First-principles data

formula; symmetry; case; method; remark; result
Ba2Sr2As2O; I4/mmm; -; HSE06 hybrid DFT; without LO-TO splitting; highest Γ-point phonon frequency 312 1/cm
AgAu2Cu2; C2/c; under biaxial strain of +0.75% in the (001) plane; PET-OMat-S (machine-learned potential); -; "ΔE vs. the undeformed cell 0.725 meV atom⁻¹; mean in-plane stress (negative in compression) 0.991 GPa"
Sc2Mg; Cmcm; -; r2SCAN+SOC; -; E_form 0.0 eV atom⁻¹
CaCl4Cu2; P-42m; -; DFT-LDA; -; average electron effective mass 0.35 m_0
Ge3MoPd3Ti2; Amm2; -; r2SCAN+SOC; -; mean atomic volume 15 Å3/atom
CMgTi3; Pm-3m; in the Ti3AlC lattice; GAM; -; lowest zone-centre optic mode frequency (negative when imaginary) 146.4 1/cm
Ag2CrInO4; C2/m; -; MACE-MPA-0 (machine-learned potential); not the ground state; mean atomic volume 14 Å3/atom
MgHgS2; R3m; -; WC; -; computed direct gap E_g,dir 0.658 eV